Pd2Te3 (R-3m, no. 166)
functional: r²SCAN+SOC
density of states within about 0.4 eV of the Fermi energy: 0.536 states/eV per atom

Nb3VW3 (Cm, no. 8)
functional: mBEEF
density of states within about 0.4 eV of the Fermi energy: 0.826 states/eV per atom